DFT results

An O atom (bonded to 2 In, 1 Ga and 1 Zn; 3.96 Å from the defect) at an O vacancy holding one H (charge +1; as H on metal; the missing O was bonded to 3 In and 1 Zn; nearest metals Zn at 2.0 Å, In at 2.0 Å, In at 2.7 Å, In at 3.1 Å and Ga at 3.3 Å) in amorphous InGaZnO4 (cooled at 3 K/ps) was studied in LAK on r2SCAN geometries (remark: such values missed their lab check; a learned potential made the glass), where its C_Q(¹⁷O) equals 4.32 MHz.

An O atom (bonded to 2 In and 2 Zn at 2.04 to 2.18 Å) in a-InGaZnO (In:Ga:Zn = 4:2:3) (defect-free, quenched sample 5) was studied in LAK on r2SCAN geometries (remark: such values missed their lab check; a learned potential made the glass), where its C_Q(¹⁷O) equals 2.35 MHz.